bcc-Mo asymmetric 52.2° Σ75 (3 -4 0)/(2 -11 10) grain boundary with H impurities, lowest arrangement found, 2.69 solute atoms per nm² by r²SCAN -> minimum H–Mo separation 1.87 Å, average atoms-in-molecules (AIM) charge of the H solutes -0.47 e, average Voronoi volume of the H solute atoms 10.3 Å³
Mo<sub>3</sub>Al [Pm-3n], H interstitial defect (H<sub>i</sub>), another low site, H next to 4 Mo, 1.75 Å from the nearest ideal Mo site by r²SCAN -> d<sub>min</sub>(H-Mo) 1.82 Å